{"compound": "Co2 Fe1 Mn1", "space_group": "P4/mmm, no. 123", "method": "r²SCAN, from the optical spectrum", "intraband plasma frequency [eV]": 4.49}
{"compound": "Nd2 Pr3 Te6", "space_group": "C2/m, no. 12", "method": "r²SCAN, from the optical spectrum", "intraband plasma frequency [eV]": 3.69}
{"compound": "Nb3 Pd1", "space_group": "Cmmm, no. 65", "method": "r²SCAN, from the optical spectrum", "intraband plasma frequency [eV]": 6.01}
{"compound": "Ca1 Ir1 Mg4", "space_group": "Cmcm, no. 63", "method": "r²SCAN, from the optical spectrum", "intraband plasma frequency [eV]": 4.08}
{"compound": "Bi5Se8", "space_group": "F-43m", "method": "r²SCAN, from the optical spectrum", "intraband plasma frequency [eV]": 0.71}
{"compound": "In2 Sr3", "space_group": "I4/mmm, no. 139", "method": "r²SCAN+rVV10, from the optical spectrum", "intraband plasma frequency [eV]": 4.13}
{"compound": "Mg3 O2 Sc9", "space_group": "P3̄m1, no. 164", "method": "r²SCAN+rVV10, from the optical spectrum", "intraband plasma frequency [eV]": 2.23}
{"compound": "Hf1 P2 Ti2 Zr1", "space_group": "I4mm, no. 107", "method": "r²SCAN, from the optical spectrum", "intraband plasma frequency [eV]": 3.71}
{"compound": "Al1 C4 Hf3", "space_group": "Pm3̄m, no. 221", "method": "r²SCAN, from the optical spectrum", "intraband plasma frequency [eV]": 4.63}
{"compound": "Ni5 Ta1", "space_group": "Cmmm, no. 65", "method": "r²SCAN, from the optical spectrum", "intraband plasma frequency [eV]": 3.55}
{"compound": "Ga2 Ge1 Pd5", "space_group": "Pbam, no. 55", "method": "r²SCAN, from the optical spectrum", "intraband plasma frequency [eV]": 4.37}
{"compound": "Al8 Se1", "space_group": "I4/mmm, no. 139", "method": "r²SCAN, from the optical spectrum", "intraband plasma frequency [eV]": 9.05}
{"compound": "Al1 Tb4 Zn3", "space_group": "Pmmm, no. 47", "method": "r²SCAN, from the optical spectrum", "intraband plasma frequency [eV]": 3.49}
{"compound": "Ge1 Li1 Mg1 Pt1", "space_group": "F4̄3m, no. 216", "system": "wavelength: 633, thickness: 10", "method": "PBEsol, from the optical spectrum", "intraband plasma frequency [eV]": 6.27}
{"compound": "Ba3 O7 Ru2", "space_group": "I4/mmm, no. 139", "method": "r²SCAN, from the optical spectrum", "intraband plasma frequency [eV]": 2.73}
{"compound": "Ge1 Li2 Pd1", "space_group": "F4̄3m, no. 216", "system": "wavelength: 633, thickness: 10", "method": "r²SCAN, from the optical spectrum", "intraband plasma frequency [eV]": 7.45}
{"compound": "VO₂(B)", "method": "r²SCAN, from the optical spectrum", "intraband plasma frequency [eV]": 1.51}
{"compound": "Au2 Ca1", "space_group": "Imma, no. 74", "method": "r²SCAN+rVV10, from the optical spectrum", "intraband plasma frequency [eV]": 5.37}
{"compound": "RbOs2O6", "space_group": "Fd-3m", "system": "wavelength: 633, thickness: 10", "method": "PBEsol, from the optical spectrum", "intraband plasma frequency [eV]": 2.48}
{"compound": "B12 Ba1 Na1", "space_group": "Fm3̄m, no. 225", "method": "r²SCAN, from the optical spectrum", "intraband plasma frequency [eV]": 3.62}
{"compound": "Li1 Sr3 Tl1", "space_group": "Cmcm, no. 63", "method": "r²SCAN, from the optical spectrum", "intraband plasma frequency [eV]": 2.37}
{"compound": "La1 S4 Sc2", "space_group": "Cmcm, no. 63", "method": "r²SCAN, from the optical spectrum", "intraband plasma frequency [eV]": 2.33}
{"compound": "CaF2-type CoSi₂", "method": "r²SCAN, from the optical spectrum", "intraband plasma frequency [eV]": 6.55, "measured": "plasma energy 5.8 eV (optical)"}
{"compound": "ScMgIn", "space_group": "P-62m", "method": "r²SCAN+rVV10, from the optical spectrum", "intraband plasma frequency [eV]": 1.78}